Calculated properties

With r2SCAN+rVV10, we obtain for silicon (100) surface, initially bare with p(2×2) buckled dimers, with 8.5 × 10¹⁴ H atoms/cm² adsorbed (in-plane supercell area: 1.18 nm2) (remark: a rebuilt layer, which a real surface needn't reach; this method missed its lab check on level shifts) a change in the vacuum level from the unmodified surface, with potentials aligned deep in the slab of -0.41 eV.
Calculations on an amorphous HfO2 surface with a starting OH density of 6.7 nm⁻², of which 3.3 nm⁻² has been replaced by bromine (in-plane supercell area: 1.20 nm2) with rev-vdW-DF2//r2SCAN+rVV10 (remark: a rebuilt layer, which a real surface needn't reach; one patch of a glass that a learned potential made) yield a change in the vacuum level from the unmodified surface, with potentials aligned deep in the slab of 1.48 eV.